Simulation summary

Formula & Space group & Theory & Cell volume per atom [Å³/atom] \\
\hline
cubic Ag3 F8 Hf1 & Pm-3m & r2SCAN & 13.4 \\
cubic Cl6 Cs2 Rb1 Rh1 & Fm-3m & r²SCAN+rVV10 & 30.8 \\
ZrCu4Ga & F-43m & r2SCAN & 13.7 \\
tetragonal Ce1 F8 Li2 Pu1 & I-4 & r²SCAN+U & 13.3 \\